With DFT-r2SCAN, we obtain for an In atom (bonded to 5 O; to 6 O without the defect; 3.67 Å from the defect) at an O vacancy holding one H (charge -1; as H on metal; the missing O was bonded to 1 Ga and 2 Zn; nearest metals Ga at 1.8 Å, Zn at 2.0 Å, Zn at 2.7 Å, Ga at 3.0 Å and Ga at 3.3 Å) in amorphous InGaZnO4 (cooled at 3 K/ps) (remark: such values missed their lab check, which had only other elements; a learned potential made the glass; metals trap two of the electrons, and in HSE06 such forms are almost never as stable as charge +1; includes a lasting rearrangement of the glass) a C_Q(¹¹⁵In) of -239 MHz and an EFG tensor asymmetry of 0.33.